{"compound": "SrCaTa2Nb2O12", "space_group": "P-3", "method": "r²SCANh", "mean atomic volume [Å³ per atom]": 13.8}
{"compound": "TlInSe2", "space_group": "R-3m", "observed": "TlInSe2 (tetragonal, I4/mcm): density 7.18 g/cm³ (single crystal, 293 K)", "method": "r²SCAN+rVV10", "D_calc [g/cm^3]": 7.42, "signed distance to the hull of all other phases (positive above) [meV per atom]": 16, "cohesive energy of the solid [eV per atom]": 3.25}
{"compound": "TlNbI3Br2Cl", "space_group": "P1", "method": "r²SCAN+rVV10", "ΔHf [eV per atom]": -0.85}
{"compound": "SrAc2Si2O8", "space_group": "R-3m", "method": "r²SCAN+rVV10", "ΔHf [eV per atom]": -3.53}
{"compound": "La16As2O16Te3Se2", "space_group": "Immm", "method": "r²SCAN+rVV10", "ΔHf [eV per atom]": -3.28}
{"compound": "Hf3Nb7Cu4", "space_group": "P4/mmm", "method": "DFT (r2SCAN)", "net spin moment [μ_B/atom]": 0.02}
{"compound": "(0001) TiMo2 surface", "space_group": "P-3m1", "method": "r²SCAN+rVV10", "surface energy per unit area [J m⁻²]": 3.04}
{"compound": "Cd2SnGe2Te3Se2", "space_group": "P3m1", "method": "r²SCANh", "theoretical electronic band gap [eV]": 1.29}